First-principles data

P-doped silica glass (PSG, atomic P/Si = 1/8, Si32P4O74 supercell), one Cl2 molecule, at the transition state in the bottleneck of one simulation cell, centered 1.71 Å from the nearest atom of the unperturbed glass, shortest contact Cl···O 2.73 Å by r²SCAN+rVV10 (remark: the glass is a bond-switching model; the gas only turns or shifts at the saddle) -> QTAIM charge of the molecule -0.01 e, molecular bond length 1.969 angstrom, Δr_max of the host atoms 1.26 angstrom, distortion energy of the glass matrix 1.25 eV
borophosphosilicate glass with three B and two P to 14 Si (modelled as Si28B6P4O75), one Cl2 molecule, at one cell's lowest site, centred 2.73 Å from the nearest atom of the undisturbed glass, closest contact Cl to O 2.93 Å, at rest by r²SCAN+rVV10 (remark: the glass is a bond-switching model) -> QTAIM charge of the molecule 0.02 e, molecular bond length 1.979 angstrom, Δr_max of the host atoms 0.24 angstrom, distortion energy of the glass matrix 0.08 eV
OSG (SiCOH) with one methyl group per three Si atoms (modeled as Si30C10O55H30), one NH3 molecule, transition-state structure in the ring of 10 Si and 10 O forming one cell's limiting constriction, whose centre lies 0.9 Å from the nearest atom of the undistorted network, shortest contact 2.10 Å from guest H to host O by r²SCAN+rVV10 (remark: the glass is a bond-switching model; a lower path may be missing) -> QTAIM charge of the molecule 0.02 e, maximum intramolecular bond distance 1.018 angstrom, Δr_max of the host atoms 1.76 angstrom, distortion energy of the glass matrix 0.61 eV
Si4O5N2 with an amorphous structure, one NO molecule, at one cell's bottleneck, in a ring of 6 Si, 1 N and 5 O atoms, centred 1.97 Å from the nearest atom of the undisturbed glass, closest contact N to O 2.33 Å, at the transition state by r²SCAN+rVV10 (remark: a learned potential made the glass; the search can miss sites where the gas takes an electron or reacts) -> QTAIM charge of the molecule -0.08 e, fraction of the free-molecule spin retained on the molecule 0.96, molecular bond length 1.174 angstrom, Δr_max of the host atoms 0.51 angstrom, distortion energy of the glass matrix 0.55 eV
a-SiO2 (1 OH per 6 Si, Si36O75H6 supercell), one H2 molecule, solute at rest in its lowest-energy site in one amorphous cell, centred 2.94 Å from the nearest atom of the solute-free host, minimum solute–host separation r(H–O) = 2.71 Å by r²SCAN+rVV10 (remark: the glass is a bond-switching model) -> QTAIM charge of the molecule 0.00 e, molecular bond length 0.745 angstrom, Δr_max of the host atoms 0.03 angstrom, distortion energy of the glass matrix 0.00 eV
amorphous SiBCN network in which 8% of the atoms are hydrogen (simulation cell Si28B24N54C8H10), one H2O molecule, solute at rest in its lowest-energy site in one amorphous cell, centred 2.28 Å from the nearest atom of the solute-free host, minimum solute–host separation r(O–Si) = 2.20 Å by r²SCAN+rVV10 (remark: the glass is a bond-switching model; for the intact gas, which may also react with the glass) -> QTAIM charge of the molecule 0.01 e, maximum intramolecular bond distance 0.974 angstrom, Δr_max of the host atoms 0.16 angstrom, distortion energy of the glass matrix 0.28 eV
porous organosilicate glass (SiCOH) with a CH3:Si ratio of 2:3 (Si27C18O45H54 model), one HCl molecule, bottleneck of one cell, centre to nearest atom in the undisturbed glass: 2.37 Å, closest contact: H–H 2.27 Å, transition state by r²SCAN+rVV10 (remark: the glass is a bond-switching model; a lower path may be missing) -> QTAIM charge of the molecule 0.01 e, molecular bond length 1.283 angstrom, Δr_max of the host atoms 0.46 angstrom, distortion energy of the glass matrix 0.03 eV
densified amorphous SiO2, one NO molecule, at one cell's lowest site, centred 2.58 Å from the nearest atom of the undisturbed glass, closest contact N to O 2.68 Å, at rest by r²SCAN+rVV10 (remark: the glass is a bond-switching model; the search can miss sites where the gas takes an electron or reacts) -> QTAIM charge of the molecule -0.03 e, fraction of the free-molecule spin retained on the molecule 0.97, molecular bond length 1.166 angstrom, Δr_max of the host atoms 0.19 angstrom, distortion energy of the glass matrix 0.06 eV
carbon-bridged OSG (SiCOH) with bridging CH2:O = 1:3 (model Si32C16O48H32), one NO molecule, transition-state structure in the ring of 7 Si and 7 O forming one cell's limiting constriction, whose centre lies 2.4 Å from the nearest atom of the undistorted network, shortest contact 2.57 Å from guest N to host O by r²SCAN+rVV10 (remark: the glass is a bond-switching model; the search can miss sites where the gas takes an electron or reacts) -> QTAIM charge of the molecule -0.02 e, fraction of the free-molecule spin retained on the molecule 0.97, molecular bond length 1.164 angstrom, Δr_max of the host atoms 0.23 angstrom, distortion energy of the glass matrix 0.14 eV
amorphous HfO2, one H2 molecule, at one cell's lowest site, centred 2.41 Å from the nearest atom of the undisturbed glass, closest contact H to O 2.20 Å, at rest by r²SCAN+rVV10 (remark: a learned potential made the glass; for the intact gas, which may also react with the glass) -> QTAIM charge of the molecule -0.01 e, molecular bond length 0.758 angstrom, Δr_max of the host atoms 0.12 angstrom, distortion energy of the glass matrix 0.05 eV
amorphous hydrogenated carbon (a-C:H) containing 36 at.% hydrogen (C96H54 model), one N2 molecule, at the transition state in the bottleneck of one simulation cell, centered 1.81 Å from the nearest atom of the unperturbed glass, shortest contact N···H 1.89 Å by r²SCAN+rVV10 (remark: the glass is a bond-switching model; for the intact gas, which may also react with the glass) -> QTAIM charge of the molecule -0.08 e, molecular bond length 1.116 angstrom, Δr_max of the host atoms 0.33 angstrom, distortion energy of the glass matrix 0.31 eV
H-free amorphous silicon oxycarbide with 9 at.% C (Si42C10O64 model), one NO molecule, at one cell's bottleneck, in a ring of 7 Si and 7 O atoms, centred 2.29 Å from the nearest atom of the undisturbed glass, closest contact O to O 2.50 Å, at the transition state by r²SCAN+rVV10 (remark: the glass is a bond-switching model; the search can miss sites where the gas takes an electron or reacts; the barrier is only a lower bound for its path) -> QTAIM charge of the molecule -0.02 e, fraction of the free-molecule spin retained on the molecule 0.96, molecular bond length 1.163 angstrom, Δr_max of the host atoms 0.26 angstrom, distortion energy of the glass matrix 0.19 eV